Calculated properties

PBE gives intermetallic TiTaAl6 in P4/mmm an a of 3.847 Å and a unit-cell edge length c of 8.617 Å.

PBE gives a neutral O interstitial in rutile SnO2 in P42/mnm (24-atom cell, O-rich) a defect formation enthalpy ΔHf of 2.44 eV.

LDA gives the (001) surface of α-cristobalite SiO2 in P41212 (6.9 Å film) a CBM depth below vacuum of 4.65 eV. As measured, SiO2 (phase not stated) has an electron affinity of 0.9 eV.

LDA gives the Ge_Al defect in intermetallic ThAl2 in Fd-3m (site fraction 1/16) (remark: doubtful: it includes the strain energy of another functional's geometry) a substitution energy of -0.18 eV.

PBEsol+D3(BJ) gives a 2D sheet of 1T-tin(IV) selenide (2-layer-thick film) a CBM depth below vacuum of 5.34 eV. Measurements on SnSe2 (P-3m1) find an electron affinity of 5.18 eV (n-type).

PBEsol gives the H_i^0 defect in ordered CdS0.5Se0.5 in R-3m (vs. pure elements, 28 atoms/cell) a defect formation enthalpy ΔHf of 0.46 eV.

PBEsol gives the V_Sn^0 defect (next to 2 S and 4 Se) in a sheet of SnSSe (vs. pure elements, 27 atoms/cell) a defect formation enthalpy ΔHf of 3.73 eV.

LDA predicts that the Y_Mg defect in MgCd2ZnO4 (magnesium cadmium zinc oxide) in Pm (site fraction 1/4) has a calculated widest DOS gap near the Fermi level EF of 0.492 eV and a calculated ε(lowest unoccupied) − ε(highest occupied) of 0.000 eV.

MS2 predicts that PbCdI4 (lead cadmium iodide) in P2/m (remark: doubtful) has a directionally averaged hole effective mass (harmonic mean) of 1.081 mₑ.

PBEsol gives Sn2Ge3Si3 in P3m1 an a of 4.097 Å and a unit-cell edge length c of 13.46 Å.

PBEsol predicts that In2GaAlAs4 (indium gallium aluminum arsenide) in Pmm2 has an a of 4.153 Å, a lattice parameter b of 4.158 Å and a unit-cell edge length c of 11.77 Å.

r2SCAN predicts that the (110) surface of fcc thorium (5.3 Å thin film) has a density of states within about 0.2 eV of the Fermi energy of 1.835 states/eV per atom.

r2SCAN gives a 2D sheet of gold monobromide (AuBr) a CBM depth below vacuum of 3.29 eV.

PBE predicts that a 2D sheet of Pt4O4SeS3 in P3m1 (1L nanosheet) (remark: doubtful: it includes the strain energy of another functional's geometry) has an enthalpy of formation of -0.29 eV/atom.

MACE-MPA-0 (machine-learned potential) predicts that the (11-20) surface of CuPt-ordered GaAs0.5Sb0.5 in R3m (8.3 Å thin film) has a surface energy per unit area of 0.44 J m⁻².

r2SCAN+rVV10 gives the V_H^0 defect in brucite (H2MgO2) (45-atom supercell) an average outward relaxation of the first-neighbor shell around the defect of 0.057 Å and a maximum host-atom displacement of 0.337 Å.

HSE06@PBE gives the (11-20) surface of Rb2PdC2 (rubidium palladium carbide) in P-3m1 (5.3 Å thin film) a CBM depth below vacuum of 0.68 eV.

r2SCAN predicts that the (100) surface of intermetallic MnFeNi2 in I-4m2 (3.6 Å thin film) (remark: doubtful: it includes the strain energy of another functional's geometry) has a surface energy per unit area of 2.01 J m⁻².

HSE06@PBE predicts that the (100) surface of theta-aluminium oxide (22.7 Å thin film) has a calculated electronic band gap of 6.26 eV. In the lab, bulk Al2O3 (θ, C2/m) shows a band gap of 7.4 eV.

LDA predicts that the (100) surface of scandium orthotantalate (ScTaO4) in I-4m2 (3.9 Å thin film) has a CBM depth below vacuum of 3.58 eV.

HSE06 gives a slab model of the (100) surface of ScIn3Te4 (scandium indium telluride) (thickness ~8 Å, S replacing the outermost Te atoms) a calculated electronic band gap of 1.29 eV.

PET-MAD-S 1.6 (machine-learned potential) predicts that a sheet of TiSSe in P-3m1 (1 layer) (remark: doubtful: it includes the strain energy of another functional's geometry) has a cleavage energy of 0.02 J m⁻².

PBE0 gives a neutral Li interstitial in SnGe3Si8 in P3m1 (36-atom cell) (remark: doubtful) a total spin magnetic moment of the cell of 0.500 μ_B and a largest atomic spin magnetic moment of 0.015 μ_B.

PBEsol predicts that the Ga_Cd defect in KCdSb (potassium cadmium antimonide) in P4/nmm (site fraction 1/8) has an a of 4.807 Å, a unit-cell edge length c of 8.095 Å, a mean dopant–neighbour distance over the 4 closest atoms of 2.857 Å and a per-atom volume change ΔV/V0 of 0.091 %.